Relaxed structures from a DFT study of V on Al's site at the 1/2⟨110⟩ 60° dislocation in Al (Fm-3m)

They can include metastable forms and reference structures, such as a clean host or a free molecule. Learned potentials proposed many of the starting structures, and made any amorphous part.

The defect in the dipole's cell (Al629V), relaxed in PBEsol with the first 423 atoms held:
630
Lattice="43.3893 0 -0.7098 1.2841 27.7781 0.7352 0 0 8.5178" pbc="T T T"
Al 20.826 1.059 -0.305
Al 42.283 10.453 -0.291
Al 39.009 12.646 -0.262
Al 27.617 3.15 -0.191
Al 22.583 3.271 -0.233
Al 24.313 5.518 -0.17
Al 40.767 8.048 -0.192
Al 37.442 10.248 -0.186
Al 36.067 0.99 -0.058
Al 32.639 3.179 -0.118
Al 37.671 3.33 -0.068
Al 29.294 5.449 -0.14
Al 34.268 5.519 -0.109
Al 39.254 5.678 -0.104
Al 26.018 7.792 -0.125
Al 30.944 7.769 -0.119
Al 21.109 7.94 -0.125
Al 35.867 7.873 -0.133
Al 41.154 1.187 -0.003
Al 42.734 3.523 -0.03
Al 2.209 8.272 0.344
Al 3.698 10.674 0.251
Al 0.896 5.864 0.652
Al 2.873 1.386 0.794
Al 4.491 3.717 0.83
Al 44.328 24.488 0.819
Al 40.845 26.63 0.753
Al 41.233 19.77 0.943
Al 42.745 22.14 0.854
Al 8.019 1.49 0.991
Al 42.991 15.171 1.014
Al 18.273 1.177 1.109
Al 13.153 1.408 1.09
Al 9.747 3.768 1.118
Al 6.125 5.994 1.135
Al 41.42 12.756 1.096
Al 25.104 3.194 1.203
Al 20.053 3.373 1.179
Al 14.944 3.61 1.175
Al 21.814 5.596 1.242
Al 43.195 8.152 1.166
Al 39.868 10.345 1.187
Al 30.129 3.143 1.265
Al 35.153 3.246 1.332
Al 26.805 5.466 1.262
Al 31.78 5.468 1.298
Al 36.758 5.592 1.316
Al 16.768 5.804 1.251
Al 41.759 5.77 1.322
Al 11.492 6.012 1.274
Al 28.48 7.762 1.299
Al 33.406 7.808 1.298
Al 23.559 7.853 1.292
Al 18.676 8.045 1.302
Al 38.322 7.954 1.264
Al 13.914 8.303 1.338
Al 38.609 1.086 1.392
Al 40.196 3.424 1.367
Al 9.278 8.399 1.398
Al 20.391 10.314 1.353
Al 15.6 10.571 1.396
Al 17.28 12.84 1.433
Al 10.841 10.766 1.463
Al 12.485 13.056 1.479
Al 14.131 15.335 1.505
Al 9.285 15.421 1.545
Al 15.8 17.611 1.541
Al 2.543 26.828 1.519
Al 4.59 8.361 1.597
Al 6.091 10.733 1.584
Al 7.673 13.087 1.55
Al 4.438 15.35 1.617
Al 1.169 17.57 1.647
Al 6.042 17.709 1.586
Al 10.927 17.733 1.557
Al 2.744 19.945 1.594
Al 17.502 19.881 1.586
Al 12.593 20.028 1.586
Al 7.667 20.05 1.58
Al 4.342 22.299 1.57
Al 14.298 22.302 1.631
Al 9.317 22.37 1.6
Al 5.97 24.639 1.578
Al 7.621 26.969 1.622
Al 2.851 12.971 1.67
Al 16.026 24.549 1.694
Al 10.992 24.67 1.651
Al 12.698 26.944 1.728
Al 1.298 10.569 1.763
Al 17.784 26.762 1.766
Al 1.9 3.621 2.147
Al 38.295 26.529 2.14
Al 0.314 1.288 2.159
Al 3.465 5.945 2.217
Al 41.802 24.394 2.223
Al 43.389 26.731 2.198
Al 5.437 1.463 2.298
Al 43.678 19.864 2.326
Al 7.12 3.751 2.441
Al 43.83 12.869 2.449
Al 42.132 17.473 2.403
Al 20.826 1.059 2.534
Al 15.714 1.298 2.523
Al 10.59 1.477 2.476
Al 42.283 10.453 2.548
Al 40.58 15.061 2.495
Al 27.617 3.15 2.649
Al 22.583 3.271 2.606
Al 17.508 3.488 2.596
Al 12.357 3.721 2.583
Al 40.767 8.048 2.648
Al 39.009 12.646 2.577
Al 32.639 3.179 2.722
Al 29.294 5.449 2.7
Al 24.312 5.518 2.669
Al 34.268 5.519 2.73
Al 19.304 5.694 2.663
Al 39.254 5.678 2.736
Al 14.176 5.92 2.684
Al 8.78 6.023 2.666
Al 26.018 7.792 2.714
Al 30.943 7.769 2.72
Al 21.109 7.94 2.714
Al 35.867 7.873 2.706
Al 16.274 8.166 2.736
Al 37.442 10.248 2.653
Al 36.067 0.99 2.781
Al 41.154 1.187 2.837
Al 37.671 3.33 2.771
Al 42.734 3.523 2.809
Al 11.592 8.408 2.785
Al 17.988 10.436 2.791
Al 13.221 10.698 2.846
Al 19.672 12.708 2.832
Al 6.946 8.365 2.88
Al 8.466 10.761 2.934
Al 14.886 12.964 2.875
Al 10.078 13.096 2.929
Al 16.541 15.235 2.907
Al 11.711 15.399 2.942
Al 5.264 13.044 3.023
Al 6.861 15.402 2.995
Al 3.602 17.651 3.031
Al 8.484 17.739 2.988
Al 13.367 17.689 2.969
Al 5.204 20.01 3.003
Al 15.051 19.967 3.008
Al 10.131 20.057 3.002
Al 1.852 22.226 2.984
Al 6.83 22.35 3.002
Al 11.806 22.353 3.037
Al 3.457 24.572 2.968
Al 8.481 24.676 3.034
Al 5.082 26.911 2.983
Al 3.698 10.674 3.091
Al 2.017 15.271 3.087
Al 16.796 22.224 3.058
Al 18.557 24.448 3.121
Al 13.506 24.626 3.097
Al 10.161 26.978 3.105
Al 2.209 8.272 3.184
Al 20.337 26.644 3.191
Al 15.237 26.868 3.173
Al 0.896 5.864 3.491
Al 2.873 1.386 3.633
Al 40.845 26.63 3.592
Al 4.491 3.717 3.669
Al 42.745 22.14 3.694
Al 44.328 24.488 3.658
Al 8.019 1.49 3.83
Al 41.233 19.77 3.782
Al 18.273 1.177 3.948
Al 13.153 1.408 3.929
Al 41.42 12.756 3.935
Al 42.991 15.171 3.853
Al 25.104 3.194 4.042
Al 20.053 3.373 4.018
Al 14.944 3.61 4.014
Al 9.747 3.768 3.958
Al 6.125 5.994 3.974
Al 43.195 8.152 4.005
Al 39.868 10.345 4.027
Al 30.129 3.143 4.105
Al 26.805 5.466 4.102
Al 31.78 5.468 4.137
Al 21.814 5.596 4.082
Al 16.768 5.804 4.09
Al 11.492 6.012 4.114
Al 28.48 7.762 4.138
Al 33.406 7.808 4.137
Al 23.559 7.853 4.131
Al 18.676 8.045 4.142
Al 38.322 7.954 4.104
Al 38.609 1.086 4.231
Al 35.153 3.246 4.171
Al 40.196 3.424 4.206
Al 36.758 5.592 4.155
Al 41.759 5.77 4.161
Al 13.914 8.303 4.177
Al 9.278 8.399 4.238
Al 20.391 10.314 4.192
Al 15.6 10.571 4.235
Al 10.841 10.766 4.302
Al 17.28 12.84 4.272
Al 12.485 13.056 4.318
Al 14.131 15.335 4.344
Al 4.59 8.361 4.436
Al 6.091 10.733 4.423
Al 7.673 13.087 4.389
Al 9.285 15.421 4.384
Al 15.8 17.611 4.38
Al 6.042 17.709 4.425
Al 10.927 17.733 4.397
Al 2.744 19.945 4.433
Al 17.502 19.881 4.426
Al 12.593 20.028 4.425
Al 7.667 20.05 4.419
Al 4.342 22.299 4.409
Al 9.317 22.37 4.44
Al 5.97 24.639 4.417
Al 2.543 26.828 4.358
Al 2.851 12.971 4.509
Al 4.438 15.35 4.456
Al 1.169 17.57 4.487
Al 14.298 22.302 4.47
Al 16.026 24.549 4.533
Al 10.992 24.67 4.49
Al 7.621 26.969 4.461
Al 1.298 10.569 4.602
Al 17.784 26.762 4.605
Al 12.698 26.944 4.567
Al 0.314 1.288 4.998
Al 1.9 3.621 4.986
Al 38.295 26.529 4.98
Al 43.389 26.731 5.037
Al 5.437 1.463 5.137
Al 3.465 5.945 5.056
Al 41.802 24.394 5.062
Al 42.132 17.473 5.243
Al 43.678 19.864 5.165
Al 10.59 1.477 5.316
Al 7.12 3.751 5.281
Al 43.83 12.869 5.289
Al 40.58 15.061 5.334
Al 20.826 1.059 5.374
Al 15.714 1.298 5.362
Al 22.583 3.271 5.445
Al 17.508 3.488 5.436
Al 12.357 3.721 5.422
Al 42.283 10.453 5.387
Al 39.009 12.646 5.417
Al 27.617 3.15 5.488
Al 29.294 5.449 5.539
Al 24.312 5.518 5.508
Al 19.304 5.694 5.502
Al 14.176 5.92 5.523
Al 8.78 6.023 5.506
Al 35.867 7.873 5.545
Al 40.767 8.048 5.487
Al 37.442 10.248 5.493
Al 36.067 0.99 5.62
Al 32.639 3.179 5.561
Al 37.671 3.33 5.61
Al 42.734 3.523 5.648
Al 34.268 5.519 5.57
Al 39.254 5.678 5.575
Al 26.018 7.792 5.553
Al 30.944 7.769 5.56
Al 21.109 7.94 5.553
Al 16.274 8.166 5.576
Al 11.592 8.408 5.624
Al 17.988 10.436 5.63
Al 41.154 1.187 5.676
Al 6.946 8.365 5.72
Al 13.221 10.698 5.685
Al 19.672 12.708 5.671
Al 14.886 12.964 5.714
Al 16.541 15.235 5.746
Al 8.466 10.761 5.773
Al 10.078 13.096 5.768
Al 6.861 15.402 5.835
Al 11.711 15.399 5.781
Al 8.484 17.739 5.827
Al 13.367 17.689 5.809
Al 5.204 20.01 5.842
Al 15.051 19.967 5.847
Al 10.131 20.057 5.841
Al 1.852 22.226 5.823
Al 6.83 22.35 5.841
Al 3.457 24.572 5.807
Al 5.082 26.911 5.823
Al 3.698 10.674 5.93
Al 5.264 13.044 5.863
Al 2.017 15.271 5.926
Al 3.602 17.651 5.871
Al 16.796 22.224 5.897
Al 11.806 22.353 5.877
Al 13.506 24.626 5.936
Al 8.481 24.676 5.873
Al 10.161 26.978 5.945
Al 2.209 8.272 6.023
Al 18.557 24.448 5.96
Al 20.337 26.644 6.031
Al 15.237 26.868 6.012
Al 0.896 5.864 6.33
Al 40.845 26.63 6.432
Al 2.873 1.386 6.472
Al 4.491 3.717 6.508
Al 42.745 22.14 6.533
Al 44.328 24.488 6.497
Al 41.233 19.77 6.622
Al 8.019 1.49 6.669
Al 42.991 15.171 6.692
Al 18.273 1.177 6.787
Al 13.153 1.408 6.769
Al 9.747 3.768 6.797
Al 6.125 5.994 6.814
Al 43.195 8.152 6.845
Al 41.42 12.756 6.775
Al 30.129 3.143 6.944
Al 25.104 3.194 6.882
Al 20.053 3.373 6.858
Al 14.944 3.61 6.853
Al 26.805 5.466 6.941
Al 21.814 5.596 6.921
Al 16.768 5.804 6.929
Al 38.322 7.954 6.943
Al 39.868 10.345 6.866
Al 35.153 3.246 7.01
Al 40.196 3.424 7.046
Al 31.78 5.468 6.976
Al 36.758 5.592 6.995
Al 41.759 5.77 7
Al 11.493 6.012 6.953
Al 28.48 7.762 6.977
Al 33.406 7.808 6.976
Al 23.559 7.853 6.971
Al 18.676 8.045 6.981
Al 13.914 8.303 7.016
Al 20.391 10.314 7.032
Al 38.609 1.086 7.071
Al 9.278 8.399 7.077
Al 15.6 10.571 7.074
Al 10.841 10.766 7.142
Al 17.28 12.84 7.112
Al 7.673 13.087 7.228
Al 12.485 13.056 7.157
Al 14.131 15.335 7.183
Al 9.285 15.421 7.223
Al 15.8 17.611 7.219
Al 10.927 17.733 7.236
Al 4.342 22.299 7.248
Al 2.543 26.828 7.197
Al 4.59 8.361 7.275
Al 6.091 10.733 7.262
Al 2.851 12.971 7.348
Al 4.438 15.35 7.295
Al 1.169 17.57 7.326
Al 6.042 17.709 7.265
Al 2.744 19.945 7.273
Al 17.502 19.881 7.265
Al 12.593 20.028 7.264
Al 7.667 20.05 7.258
Al 14.298 22.302 7.31
Al 9.317 22.37 7.279
Al 5.97 24.639 7.256
Al 10.992 24.67 7.33
Al 7.621 26.969 7.301
Al 1.298 10.569 7.442
Al 16.026 24.549 7.372
Al 17.784 26.762 7.445
Al 12.698 26.944 7.406
Al 0.314 1.288 7.838
Al 1.9 3.621 7.826
Al 38.295 26.529 7.819
Al 3.465 5.945 7.895
Al 41.802 24.394 7.901
Al 43.389 26.731 7.876
Al 5.437 1.463 7.977
Al 43.678 19.864 8.005
Al 7.12 3.751 8.12
Al 43.83 12.869 8.128
Al 42.132 17.473 8.082
Al 15.714 1.298 8.202
Al 10.59 1.477 8.155
Al 40.58 15.061 8.174
Al 17.508 3.488 8.275
Al 12.357 3.721 8.262
Al 19.304 5.694 8.341
Al 8.78 6.023 8.345
Al 14.176 5.92 8.362
Al 16.274 8.166 8.415
Al 11.592 8.408 8.464
Al 17.988 10.436 8.47
Al 13.221 10.698 8.524
Al 19.672 12.708 8.511
Al 6.946 8.365 8.559
Al 8.466 10.761 8.613
Al 14.886 12.964 8.553
Al 10.078 13.096 8.607
Al 16.541 15.235 8.586
Al 11.711 15.399 8.621
Al 13.367 17.689 8.648
Al 3.457 24.572 8.647
Al 5.264 13.044 8.702
Al 6.861 15.402 8.674
Al 3.602 17.651 8.71
Al 8.484 17.739 8.667
Al 5.204 20.01 8.681
Al 15.051 19.967 8.687
Al 10.131 20.057 8.68
Al 1.852 22.226 8.663
Al 16.796 22.224 8.737
Al 6.83 22.35 8.681
Al 11.806 22.353 8.716
Al 8.481 24.676 8.713
Al 5.082 26.911 8.662
Al 2.017 15.271 8.766
Al 18.557 24.448 8.8
Al 13.506 24.626 8.776
Al 10.161 26.978 8.784
Al 20.337 26.644 8.87
Al 15.237 26.868 8.852
Al 25.918 0.869 -0.269
Al 30.987 0.843 -0.16
Al 34.172 12.47 -0.153
Al 27.689 10.088 -0.096
Al 32.569 10.11 -0.124
Al 22.813 10.213 -0.079
Al 29.329 12.427 -0.081
Al 30.94 14.773 -0.084
Al 24.486 12.494 -0.04
Al 26.136 14.775 -0.013
Al 27.793 17.134 0.012
V 29.312 19.457 0.067
Al 27.283 21.749 0.168
Al 32.566 21.839 0.306
Al 28.879 24.051 0.336
Al 23.679 24.202 0.283
Al 25.461 26.408 0.365
Al 30.595 26.31 0.457
Al 34.137 24.103 0.659
Al 35.74 26.435 0.676
Al 37.719 21.953 0.828
Al 39.263 24.295 0.784
Al 39.714 17.367 1.04
Al 23.377 0.951 1.125
Al 38.173 14.95 1.141
Al 36.385 19.553 1.106
Al 28.449 0.836 1.19
Al 36.594 12.546 1.214
Al 34.923 17.136 1.205
Al 33.521 0.903 1.321
Al 25.248 10.137 1.331
Al 30.127 10.083 1.311
Al 35.008 10.169 1.27
Al 31.745 12.427 1.306
Al 33.358 14.771 1.277
Al 30.134 17.142 1.343
Al 26.911 12.428 1.358
Al 22.072 12.59 1.395
Al 28.54 14.772 1.372
Al 23.727 14.863 1.427
Al 31.63 19.466 1.36
Al 18.939 15.114 1.47
Al 25.405 17.128 1.462
Al 20.632 17.389 1.51
Al 27.058 19.388 1.491
Al 22.356 19.662 1.566
Al 29.829 21.729 1.573
Al 24.434 21.895 1.609
Al 19.305 22.126 1.638
Al 26.261 24.086 1.703
Al 21.1 24.337 1.7
Al 31.472 24.036 1.819
Al 28.022 26.33 1.818
Al 22.894 26.523 1.772
Al 33.163 26.343 2.01
Al 35.15 21.861 2.148
Al 36.702 24.194 2.167
Al 40.246 22.049 2.273
Al 38.801 19.667 2.419
Al 37.308 17.254 2.539
Al 25.916 0.872 2.571
Al 35.763 14.846 2.631
Al 30.985 0.841 2.681
Al 27.686 10.087 2.744
Al 32.567 10.115 2.715
Al 34.168 12.473 2.688
Al 30.935 14.752 2.745
Al 32.494 17.099 2.71
Al 33.98 19.45 2.677
Al 22.812 10.21 2.761
Al 29.328 12.405 2.753
Al 24.482 12.485 2.796
Al 26.122 14.753 2.827
Al 29.336 19.375 2.817
Al 21.334 14.987 2.869
Al 27.758 17.022 2.862
Al 23.02 17.263 2.907
Al 18.223 17.508 2.948
Al 24.735 19.531 2.964
Al 19.94 19.778 2.998
Al 27.026 21.794 3.017
Al 21.836 22.021 3.044
Al 32.443 21.799 3.124
Al 23.662 24.214 3.12
Al 28.843 24.01 3.165
Al 25.459 26.41 3.2
Al 30.58 26.314 3.294
Al 34.106 24.078 3.496
Al 35.728 26.425 3.518
Al 39.265 24.297 3.622
Al 37.722 21.953 3.664
Al 39.718 17.366 3.88
Al 36.38 19.552 3.94
Al 28.451 0.836 4.031
Al 23.378 0.949 3.966
Al 38.171 14.951 3.979
Al 34.895 17.149 4.04
Al 35.008 10.168 4.109
Al 31.746 12.433 4.146
Al 36.593 12.548 4.052
Al 33.341 14.789 4.115
Al 33.522 0.902 4.161
Al 25.246 10.132 4.172
Al 30.127 10.088 4.154
Al 26.905 12.42 4.2
Al 22.072 12.59 4.234
Al 28.537 14.711 4.22
Al 30.12 17.088 4.225
Al 23.724 14.861 4.271
Al 18.943 15.113 4.309
Al 25.385 17.12 4.301
Al 27.082 19.387 4.338
Al 31.614 19.456 4.27
Al 20.628 17.387 4.351
Al 22.354 19.66 4.403
Al 29.763 21.73 4.422
Al 24.4 21.902 4.45
Al 19.303 22.126 4.477
Al 26.247 24.101 4.547
Al 21.101 24.334 4.541
Al 22.897 26.523 4.613
Al 31.451 24.035 4.653
Al 28.023 26.329 4.658
Al 33.156 26.331 4.848
Al 35.16 21.862 4.987
Al 36.71 24.196 5.006
Al 40.243 22.046 5.112
Al 38.799 19.664 5.256
Al 25.916 0.872 5.411
Al 37.306 17.253 5.37
Al 30.984 0.839 5.519
Al 34.169 12.471 5.522
Al 35.757 14.848 5.468
Al 33.99 19.45 5.519
Al 27.686 10.086 5.584
Al 32.567 10.113 5.555
Al 22.812 10.211 5.6
Al 29.328 12.399 5.603
Al 24.482 12.487 5.64
Al 30.939 14.746 5.597
Al 32.485 17.107 5.578
Al 26.124 14.755 5.668
Al 21.334 14.986 5.711
Al 27.762 17.031 5.673
Al 23.021 17.263 5.75
Al 18.222 17.508 5.788
Al 29.317 19.423 5.818
Al 24.74 19.533 5.798
Al 19.94 19.777 5.837
Al 27.031 21.792 5.83
Al 21.837 22.022 5.891
Al 32.457 21.803 5.954
Al 28.845 23.991 6.011
Al 23.665 24.21 5.964
Al 30.575 26.299 6.137
Al 25.461 26.403 6.051
Al 34.106 24.069 6.338
Al 35.73 26.425 6.354
Al 37.725 21.952 6.499
Al 39.267 24.295 6.463
Al 39.714 17.367 6.717
Al 23.376 0.951 6.805
Al 38.172 14.951 6.818
Al 36.388 19.549 6.776
Al 28.448 0.829 6.87
Al 35.008 10.167 6.948
Al 36.593 12.546 6.892
Al 34.916 17.14 6.873
Al 33.521 0.9 6.999
Al 25.25 10.136 7.01
Al 30.127 10.081 6.995
Al 26.911 12.426 7.043
Al 31.747 12.423 6.989
Al 33.355 14.77 6.953
Al 22.073 12.59 7.074
Al 28.542 14.765 7.063
Al 23.728 14.864 7.113
Al 18.94 15.113 7.148
Al 25.41 17.13 7.137
Al 30.128 17.148 7.104
Al 20.631 17.39 7.191
Al 27.057 19.41 7.21
Al 31.617 19.491 7.159
Al 22.359 19.661 7.238
Al 29.835 21.729 7.285
Al 24.442 21.895 7.296
Al 19.306 22.127 7.317
Al 26.274 24.063 7.399
Al 21.101 24.338 7.381
Al 31.461 24.017 7.503
Al 28.021 26.32 7.492
Al 22.897 26.521 7.453
Al 33.163 26.334 7.682
Al 35.205 21.868 7.823
Al 36.715 24.202 7.843
Al 40.242 22.048 7.953
Al 38.799 19.667 8.095
Al 37.31 17.251 8.213
Al 35.771 14.842 8.308
Al 32.546 17.069 8.389
Al 34.013 19.444 8.353
Al 21.334 14.988 8.549
Al 23.027 17.259 8.586
Al 18.223 17.507 8.627
Al 24.71 19.524 8.644
Al 19.943 19.776 8.677
Al 21.833 22.021 8.727
